At the r2SCAN meta-GGA level, Mn3GaN in Cmcm shows a formation energy of -0.4 eV atom⁻¹.

At the r2SCAN+D4 level, LuGeSe3 in P21/c shows a total magnetic moment per atom of 0.0 μB per atom.

At the r2SCAN meta-GGA level, NaSr5GeSe5 in Pm shows a ρ_calc of 4.24 g/cm3, an energy relative to competing phases of 48 meV/atom and an energy of cohesion of 4.18 eV atom⁻¹.

At the r2SCAN meta-GGA level, Ba3Bi2MgO9 in P63/mmc shows a total magnetic moment per atom of 0.0 μB per atom.

At the r2SCAN meta-GGA level, Sc2Zr2N3 in C2/m shows a K0 of 178 GPa.

According to DFT (PBEsol), the ScTi5N4(011) surface in Fddd has a γ_surf of 2.5 J m-2.

According to r2SCAN meta-GGA, Zr5CN4 in P63/mmc has a mean atomic volume of 12 Å3/atom.

At the r2SCAN meta-GGA level, AgCu3O4 in Cmmm shows a formation energy of -0.6 eV atom⁻¹.

According to r2SCAN meta-GGA, NbC in P-6m2 has a total magnetic moment per atom of 0.3 μB per atom.

According to r2SCAN meta-GGA, the TaW3B4(001) surface in Pmm2 has a γ_surf of 2.8 J m-2.

According to r2SCAN meta-GGA, Ta2CoIr3 in I4_1md has a formation energy of -0.6 eV atom⁻¹.

According to r2SCAN meta-GGA, Rh2InSn3 in Fmm2 has a K0 of 121 GPa.

At the r2SCAN+rVV10 level, LaYSe3 in Pnma (no spin) shows a formation energy of -2.3 eV atom⁻¹.

According to DFT (PBEsol), K2BiPaO6 in Fm-3m has a formation energy of -2.2 eV atom⁻¹.

At the r2SCAN+rVV10 level, Rh2Ga3As4 in P-4m2 (no spin) shows a ρ_calc of 6.43 g/cm3, an energy of cohesion of 3.94 eV atom⁻¹ and a DOS at EF of 0.573 per eV per atom.

According to DFT-LDA, Sc2Hf5TiN8 in P4/mmm has a ρ_calc of 10.96 g/cm3, an energy relative to competing phases of 17 meV/atom and a DOS at EF of 0.30 per eV per atom.

According to r2SCAN+rVV10, Li4HgCd3S6 in P4_2cm has a calculated Eg of 1.8 eV.

According to r2SCAN meta-GGA, AuInO2 in Cmcm has a rigidity modulus of 36 GPa and a Young's modulus of 100 GPa.

According to r2SCAN meta-GGA, Os3As2S4 in P2_1/c has a rigidity modulus of 120 GPa and a Young's modulus of 292 GPa.

According to r2SCAN+rVV10, LiCuZn4In2Te8 in P-42m has a mean atomic volume of 29 Å3/atom.

According to r2SCAN meta-GGA, Sc2Hf4Ta2C7 in P-3m1 has a total magnetic moment per atom of 0.0 μB per atom.

At the r2SCAN meta-GGA level, the RbW2O5(001) surface in Pnma shows a γ_surf of 0.3 J m-2.

At the HSE06 hybrid DFT level, Zr2GeSeS4 in P2_1/m shows a calculated minimum direct band gap of 1.03 eV, a calculated E_gap with SO coupling of 0.96 eV, a ρ_calc of 3.65 g/cm3 and an energy relative to competing phases of 8 meV/atom.

According to r2SCAN meta-GGA, Ti2TaCN2 in P4/nmm has a rigidity modulus of 211 GPa and a Young's modulus of 516 GPa.

According to r2SCAN meta-GGA, the AlB2-type YB2(11-21) surface has a γ_surf of 1.9 J m-2.

According to r2SCAN meta-GGA, CsTa16C8P4Se8 in P-6m2 has a ρ_calc of 9.47 g/cm3, an energy relative to competing phases of -1 meV/atom, an energy of cohesion of 6.93 eV atom⁻¹ and a DOS at EF of 0.26 per eV per atom.

According to r2SCAN+rVV10, In2SbTe in R3m has a K0 of 37 GPa.

At the r2SCAN+U level, BaCuSi2O6 in I4/mmm shows a ρ_calc of 4.22 g/cm3 and an energy relative to competing phases of 7 meV/atom.

At the HSE06 hybrid DFT level, BaCaZnGa2SnO8 in Pc shows a calculated minimum direct band gap of 3.94 eV.

At the HSE06 hybrid DFT level, CsHf2N3 in I4/mmm shows a calculated Eg of 2.0 eV.

At the r2SCAN+rVV10 level, LiCd2AlS4 in P2_1 shows a K0 of 52 GPa.

According to derived from HSE06, and from the study of self-trapping (r2SCAN, with the carrier's self-interaction removed), with any spin-orbit correction, Rb2CaInOF5 in I4mm has a calculated self-trapped electron level above the VBM (any SOC correction included in the gap) of 1.53 eV.